Compound; Symmetry; System; Theory; Formation energy from the elements [eV per atom]
orthorhombic PbLu2S4; Pnma, #62; without spin polarization; r2SCAN+rVV10; -1.8